First-principles data

According to rVV10, Al2As3N3P4 (space group Amm2, orthorhombic) (remark: doubtful) has an average DOS within approximately ±0.4 eV of the Fermi level of 0.283 states/eV per atom. At the PET-OMat-S (machine-learned potential) level, In4AlPSb4 (space group R3m) shows a lowest optical-branch frequency at the BZ center (negative for an imaginary mode) of 25.13 cm-1. At the DFT (r2SCAN) level, Fe2GaInMn4 (space group Pmmm, orthorhombic) (fixed Mn4Fe2AlGa cell) shows an average DOS within approximately ±0.2 eV of the Fermi level of 0.580 states/eV per atom, a spin polarization near the Fermi level of 47.14 % and a maximum local spin moment of 2.768 Bohr magnetons. At the DFT (PBEsol) level, AlGaIn2N4 (space group Amm2, orthorhombic) (uniaxial strain ∥ [100]: -0.5%) shows a median of the optical transition energies of 5.771 eV, an E_strain of 0.237 meV/atom and a uniaxial stress (tension positive) of -1.062 GPa. According to r2SCAN+rVV10, As2Ge2Te5 (space group P-3m1, trigonal) (uniaxial strain ∥ [0001]: +1.5%) has an E_strain of 0.580 meV/atom and a uniaxial stress (tension positive) of 0.516 GPa. According to DFT (r2SCAN), AuZn5 (space group P-62m, hexagonal) has a cell volume per atom of 14.5 Å³ per atom. According to hybrid DFT (HSE06), Cs4CdZnGe2 (space group C2/m) has a computed bandgap of 0.83 eV. At the MGGAC level, Co5P2Y2 (space group P4/mmm, tetragonal) (under biaxial strain of +3% in the (001) plane) shows a net magnetic moment μ of 0.49 μ_B/atom. According to DFT (r2SCAN), TaTiC (space group R3m) has a density of 9.869 g cm⁻³, an average nearest-neighbor distance of 2.133 Å, a cell length a of 6.116 Å, a unit-cell edge length c of 15.01 Å and an average distance from the Ta site to its 3 nearest neighbors of 2.177 Å. At the PET-OMat-S (machine-learned potential) level, Co5Al (space group P4/mmm) shows a lowest optical-branch frequency at the BZ center (negative for an imaginary mode) of 129.6 cm-1. According to WC, CrCs2H6Li (space group P-3m1, trigonal) has a net magnetic moment μ of 0.30 μ_B/atom. According to DFT (r2SCAN), Mo5Ni2 (space group C2/m, monoclinic) (3 GPa) has a cell volume per atom of 14.1 Å³ per atom. At the B3PW91 level, strontium titanium oxide (SrTiO3) (space group Imma, orthorhombic) shows a computed bandgap of 3.62 eV. As measured, SrTiO3 (Pm-3m) has a band gap of 3.2 eV (298 K). According to rVV10, C24H20Si (space group P-421c, tetragonal) (under biaxial strain of +1% in the (110) plane) (remark: doubtful: the cell isn't fully relaxed) has a hole conductivity effective mass (directional harmonic mean) of 2.694 m0, an E_strain of 0.135 meV/atom and an average in-plane stress (σxx + σyy)/2 (tensile > 0) of 0.223 GPa. According to r2SCAN+SOC, Al3Zn7 (space group C2/m, monoclinic) has an average DOS within approximately ±0.2 eV of the Fermi level of 0.286 states/eV per atom. At the LAK level, Hf3MoC3N (space group Amm2) shows a computed bandgap of 0.00 eV. According to PET-OMAD-S (machine-learned potential), Ag2CdGeSSe3 (space group Amm2, orthorhombic) has a transverse acoustic velocity vT in polycrystalline form of 1.659 km/s and an elastic Debye temperature θD of 191.1 K. At the DFT (PBEsol) level, Cd8Mg2S6Se3Te (space group Pm, monoclinic) (4 GPa) shows a conduction-band effective mass of 0.12 m0. At the DFT (r2SCAN) level, Mn5Ni (space group P63/mmc, hexagonal) (remark: doubtful) shows a net magnetic moment μ of 0.69 μ_B/atom. At the DFT (PBEsol) level, In3Ru (space group P42/mnm, tetragonal) (uniaxial strain ∥ [100]: -1.6%) shows a cell volume per atom of 21.9 Å³ per atom. At the DFT (r2SCAN) level, Ba2InP2 (space group Cmc21, orthorhombic) (under biaxial strain of +1% in the (001) plane) shows a cell volume per atom of 32.8 Å³ per atom. According to DFT (PBEsol), CuPo2Rb2 (space group Ibam, orthorhombic) (under biaxial strain of +0.5% in the (001) plane) has a cell volume per atom of 39.0 Å³ per atom. According to hybrid DFT (HSE06), K2NbO6Ta (space group Cm, monoclinic) (uniaxial strain ∥ [001]: +2%, transverse dimensions constant) has a computed smallest valence-to-conduction band gap at the same k-point of 4.081 eV. According to DFT (r2SCAN), HgPb2SnTe4 (space group P2/m, monoclinic) has an average distance from the Hg site to its 6 nearest neighbors of 3.129 Å. At the PBEsol+DMFT level, CrTe2 (space group C2/m) shows a maximum long-time d-shell magnetic moment in the paramagnetic phase of 3.052 Bohr magnetons and a highest instantaneous on-site magnetic moment of the d electrons of 3.333 Bohr magnetons. According to MS2, CoTa (space group Pm-3m, cubic) (remark: not the ground state) has a cell volume per atom of 14.2 Å³ per atom. At the DFT (PBEsol) level, SeSiY2 (space group R-3m, rhombohedral) shows an elastic Debye temperature θD of 334.1 K. At the MACE-MPA-0 (machine-learned potential) level, GeNi3Pt3Si2 (space group I-4m2, tetragonal) shows a Hill shear modulus of 38.72 GPa, a VRH Young's modulus of 107.8 GPa, a c11 of 216.8 GPa, a c12 of 145.3 GPa, a c13 of 148.9 GPa and a c33 of 183.3 GPa. According to optB86b-vdW, Ni3Pt4W2 (space group C2/m, monoclinic) (uniaxial strain ∥ [100]: +2.4%) has an average DOS within approximately ±0.2 eV of the Fermi level of 0.485 states/eV per atom. According to DFT (r2SCAN), CdNi8 (space group I4/mmm, tetragonal) has a transverse acoustic velocity vT in polycrystalline form of 2.952 km/s and an elastic Debye temperature θD of 436.2 K. According to N12, CoIr2Y2 (space group Immm, orthorhombic) (15 GPa) has a computed bandgap of 0.00 eV. At the DFT (PBEsol) level, Cl6LiNaPb2 (space group R3, rhombohedral) shows an εs of 14.6.